At the RPBE + dilute-defect thermodynamics level, the W<sub>Si</sub> defect in tetragonal WSi<sub>2</sub> [I4/mmm] (remark: not checked against measurements; may not be converged with the cell's size) shows an apparent defect formation energy at 300 °C, stoichiometric composition of 4.71 eV, an effective defect formation energy E<sub>f</sub>,eff from the local Arrhenius slope of concentration at 300 °C, off-stoichiometric with 0.2 at.% excess Si of 7.29 eV and an effective defect formation energy E<sub>f</sub>,eff from the local Arrhenius slope of concentration at 300 °C, off-stoichiometric with 0.2 at.% excess W of -0.02 eV.